crystal & symmetry & functional & remark & mixing energy relative to Ca₂TiSiO₆ and Ca₂TiGeO₆ in the P4/mmm structure [meV per atom] \\
\hline
Ca4Ti2SiGeO12 & I4/mmm & PBE & doubtful: it includes the strain energy of another functional's geometry & -2.832 \\